Computed values

At the optB88-vdW level, rhombohedral Sr2NF (R-3m) (remark: without LO-TO splitting) shows a highest phonon wavenumber at q = 0 (without LO–TO splitting) of 436 cm^-1.

At the rev-vdW-DF2 level, trigonal MnI2 (P-3m1) (at 6 gigapascals) (remark: not the ground state; without LO-TO splitting) shows a highest phonon wavenumber at q = 0 (without LO–TO splitting) of 203 cm^-1.

At the DFT-PBE level, orthorhombic TaNbS5 (Imma) (at 1.5 gigapascals) (remark: doubtful: the average over energy may be far from the value at the Fermi level itself, and can even change the other way) shows a density of states within about 0.4 eV of the Fermi energy of 0.419 states/eV per atom.

According to TPSS, orthorhombic SrH2 (-1.2% (001) biaxial strain) has a harmonic average of the effective mass of holes over crystal directions of 3.489 m_0.

At the DFT (LDA) level, monoclinic Sn2SSeTe2 (Cm) shows a density of states within about 0.4 eV of the Fermi energy of 0.428 states/eV per atom.

At the DFT-PBEsol level, cubic InGe (F-43m) shows a density of states within about 0.2 eV of the Fermi energy of 0.664 states/eV per atom, an average band velocity magnitude at E_F of 6.987 10⁵ m/s, a c11 of 42.35 GPa, a c12 of 46.21 GPa and a c44 of -1.07 GPa.

At the DFT-PBEsol level, rhombohedral Mn3FeGe4 (R3) (at 6 gigapascals) shows a density of states within about 0.2 eV of the Fermi energy of 0.571 states/eV per atom, a DOS spin polarization near E_F of -46.44 % and a maximum local spin moment of 2.028 μ_B.

At the DFT-PBEsol level, Fe2Ni2O (Cmmm) (remark: doubtful) shows a unit cell dimension b of 6.593 angstrom.

At the PET-OMat-S (machine-learned potential) level, tetragonal CrMoO6 (P4mm) shows a lowest zone-center optical phonon frequency (negative if imaginary) of -231.3 cm^-1.

According to PBE0, monoclinic In2PAs (Pm) has a calculated E_gap of 1.47 eV.

At the DFT-PBEsol level, orthorhombic TaV3O8 (Amm2) (ε_[010] = -0.5%, uniaxial) shows an average volume per atom of 12.0 Å3/atom.

According to DFT-PBE, cubic Ba2LaNbO6 (Fm-3m) has a lowest zone-center optical phonon frequency (negative if imaginary) of -145.1 cm^-1, a direction-averaged optical dielectric constant of 4.813, an orientationally averaged refractive index in the long-wavelength limit of 2.194 and a birefringence (n_e − n_o) of 0.000.